Crystal  Space group  Functional  Result
CaScIrO6  P-31c  r2SCAN meta-GGA  DOS-weighted average phonon frequency ω_av 353 cm⁻¹; Debye temperature from the mean phonon frequency 676 K; widest phononic band gap 74 cm⁻¹; zero-point energy (ZPE) 65.6 meV/atom; constant-volume specific heat (Cv, 298 K) 0.462 J/g·K
Hf6Ni16Ge7  Fm-3m  r2SCAN meta-GGA  mean vibrational wavenumber of the Hf sublattice 116 cm⁻¹; mean vibrational wavenumber of the Ni sublattice 196 cm⁻¹; mean vibrational wavenumber of the Ge sublattice 203 cm⁻¹
K(H3PO4)(H2PO4)  P2_1/c  r2SCAN meta-GGA  mean vibrational wavenumber of the K sublattice 109 cm⁻¹; mean vibrational wavenumber of the H sublattice 1541 cm⁻¹; mean vibrational wavenumber of the P sublattice 624 cm⁻¹; mean vibrational wavenumber of the O sublattice 498 cm⁻¹
La3OsO7  Cmcm  r2SCAN meta-GGA  mean vibrational wavenumber of the La sublattice 133 cm⁻¹; mean vibrational wavenumber of the Os sublattice 187 cm⁻¹; mean vibrational wavenumber of the O sublattice 383 cm⁻¹
Na5SnP3  P2_1/c  r2SCAN meta-GGA  mean vibrational wavenumber of the Na sublattice 147 cm⁻¹; mean vibrational wavenumber of the Sn sublattice 132 cm⁻¹; mean vibrational wavenumber of the P sublattice 211 cm⁻¹
NaB3H8  Pmn2_1  r2SCAN+rVV10  mean vibrational wavenumber of the Na sublattice 118 cm⁻¹; mean vibrational wavenumber of the B sublattice 616 cm⁻¹; mean vibrational wavenumber of the H sublattice 1362 cm⁻¹
tetragonal TlS  I4/mcm  r2SCAN+rVV10  mean vibrational wavenumber of the Tl sublattice 59 cm⁻¹; mean vibrational wavenumber of the S sublattice 197 cm⁻¹
Sc4Ir7Si6  Im-3m  r2SCAN meta-GGA  mean vibrational wavenumber of the Sc sublattice 195 cm⁻¹; mean vibrational wavenumber of the Ir sublattice 136 cm⁻¹; mean vibrational wavenumber of the Si sublattice 333 cm⁻¹
NiTi3S6  P-31c  r2SCAN meta-GGA  mean vibrational wavenumber of the Ni sublattice 133 cm⁻¹; mean vibrational wavenumber of the Ti sublattice 199 cm⁻¹; mean vibrational wavenumber of the S sublattice 269 cm⁻¹
InCrO3  R-3  r2SCAN+U  mean vibrational wavenumber of the In sublattice 176 cm⁻¹; mean vibrational wavenumber of the Cr sublattice 317 cm⁻¹; mean vibrational wavenumber of the O sublattice 460 cm⁻¹
Ag3NbTe4  P-43m  r2SCAN+rVV10  mean vibrational wavenumber of the Ag sublattice 99 cm⁻¹; mean vibrational wavenumber of the Nb sublattice 193 cm⁻¹; mean vibrational wavenumber of the Te sublattice 115 cm⁻¹
CuInW2O8  C2/c  r2SCAN meta-GGA  mean vibrational wavenumber of the Cu sublattice 125 cm⁻¹; mean vibrational wavenumber of the In sublattice 167 cm⁻¹; mean vibrational wavenumber of the W sublattice 192 cm⁻¹; mean vibrational wavenumber of the O sublattice 465 cm⁻¹
VW4Se10  R3m  r2SCAN+rVV10  DOS-weighted average phonon frequency ω_av 191 cm⁻¹; Debye temperature from the mean phonon frequency 366 K; widest phononic band gap 0 cm⁻¹; zero-point energy (ZPE) 35.4 meV/atom; constant-volume specific heat (Cv, 298 K) 0.219 J/g·K
TaFeSi  Pnma  r2SCAN meta-GGA  mean vibrational wavenumber of the Ta sublattice 133 cm⁻¹; mean vibrational wavenumber of the Fe sublattice 221 cm⁻¹; mean vibrational wavenumber of the Si sublattice 377 cm⁻¹
Y2Ni2O7  Fd-3m  r2SCAN+U  mean vibrational wavenumber of the Y sublattice 186 cm⁻¹; mean vibrational wavenumber of the Ni sublattice 334 cm⁻¹; mean vibrational wavenumber of the O sublattice 465 cm⁻¹
Sr6Ru3O14  P3  r2SCAN meta-GGA  DOS-weighted average phonon frequency ω_av 296 cm⁻¹; Debye temperature from the mean phonon frequency 567 K; widest phononic band gap 79 cm⁻¹; zero-point energy (ZPE) 55.0 meV/atom; constant-volume specific heat (Cv, 298 K) 0.446 J/g·K
Ag4Bi2O5  Pnna  r2SCAN meta-GGA  mean vibrational wavenumber of the Ag sublattice 103 cm⁻¹; mean vibrational wavenumber of the Bi sublattice 105 cm⁻¹; mean vibrational wavenumber of the O sublattice 372 cm⁻¹
Y2ZnRhO6  P2_1/c  r2SCAN meta-GGA  mean vibrational wavenumber of the Y sublattice 171 cm⁻¹; mean vibrational wavenumber of the Zn sublattice 183 cm⁻¹; mean vibrational wavenumber of the Rh sublattice 260 cm⁻¹; mean vibrational wavenumber of the O sublattice 412 cm⁻¹
GdFe(CN)6·4H2O  Cmcm  r2SCAN+rVV10  mean vibrational wavenumber of the Gd sublattice 131 cm⁻¹; mean vibrational wavenumber of the Fe sublattice 339 cm⁻¹; mean vibrational wavenumber of the C sublattice 713 cm⁻¹; mean vibrational wavenumber of the O sublattice 372 cm⁻¹; mean vibrational wavenumber of the N sublattice 544 cm⁻¹; mean vibrational wavenumber of the H sublattice 1660 cm⁻¹
BaAl2S4  I422  r2SCAN+rVV10  mean vibrational wavenumber of the Ba sublattice 82 cm⁻¹; mean vibrational wavenumber of the Al sublattice 337 cm⁻¹; mean vibrational wavenumber of the S sublattice 245 cm⁻¹
C15 YFe2  Fd-3m  r2SCAN meta-GGA  mean vibrational wavenumber of the Y sublattice 143 cm⁻¹; mean vibrational wavenumber of the Fe sublattice 164 cm⁻¹
Nb4NiSi  P4/mcc  r2SCAN meta-GGA  mean vibrational wavenumber of the Nb sublattice 167 cm⁻¹; mean vibrational wavenumber of the Ni sublattice 228 cm⁻¹; mean vibrational wavenumber of the Si sublattice 353 cm⁻¹
Cu2MgO4  I41/a  r2SCAN meta-GGA  mean vibrational wavenumber of the Cu sublattice 290 cm⁻¹; mean vibrational wavenumber of the Mg sublattice 227 cm⁻¹; mean vibrational wavenumber of the O sublattice 473 cm⁻¹
Ba2GaGeN  P2_1/m  r2SCAN+rVV10  mean vibrational wavenumber of the Ba sublattice 87 cm⁻¹; mean vibrational wavenumber of the Ga sublattice 172 cm⁻¹; mean vibrational wavenumber of the Ge sublattice 133 cm⁻¹; mean vibrational wavenumber of the N sublattice 340 cm⁻¹
Rb2PrCl5  Pnma  r2SCAN+rVV10  mean vibrational wavenumber of the Rb sublattice 78 cm⁻¹; mean vibrational wavenumber of the Pr sublattice 115 cm⁻¹; mean vibrational wavenumber of the Cl sublattice 152 cm⁻¹
CaAl2Ge2O8  P-3  r2SCAN meta-GGA  mean vibrational wavenumber of the Ca sublattice 200 cm⁻¹; mean vibrational wavenumber of the Al sublattice 487 cm⁻¹; mean vibrational wavenumber of the Ge sublattice 306 cm⁻¹; mean vibrational wavenumber of the O sublattice 484 cm⁻¹
Ti6O  P-31m  r2SCAN meta-GGA  mean vibrational wavenumber of the Ti sublattice 220 cm⁻¹; mean vibrational wavenumber of the O sublattice 447 cm⁻¹
CaCd2Sb2  P-3m1  r2SCAN+rVV10  mean vibrational wavenumber of the Ca sublattice 141 cm⁻¹; mean vibrational wavenumber of the Cd sublattice 88 cm⁻¹; mean vibrational wavenumber of the Sb sublattice 107 cm⁻¹
Ba2MgBiSb  Cmc2_1  r2SCAN+rVV10  mean vibrational wavenumber of the Ba sublattice 79 cm⁻¹; mean vibrational wavenumber of the Mg sublattice 193 cm⁻¹; mean vibrational wavenumber of the Bi sublattice 69 cm⁻¹; mean vibrational wavenumber of the Sb sublattice 95 cm⁻¹
BaNiO2  Cmcm  r2SCAN+U  mean vibrational wavenumber of the Ba sublattice 95 cm⁻¹; mean vibrational wavenumber of the Ni sublattice 281 cm⁻¹; mean vibrational wavenumber of the O sublattice 413 cm⁻¹
SrZrSe3  Pnma  r2SCAN+rVV10  mean vibrational wavenumber of the Sr sublattice 99 cm⁻¹; mean vibrational wavenumber of the Zr sublattice 149 cm⁻¹; mean vibrational wavenumber of the Se sublattice 139 cm⁻¹
YIrGe2  Immm  r2SCAN meta-GGA  mean vibrational wavenumber of the Y sublattice 134 cm⁻¹; mean vibrational wavenumber of the Ir sublattice 127 cm⁻¹; mean vibrational wavenumber of the Ge sublattice 180 cm⁻¹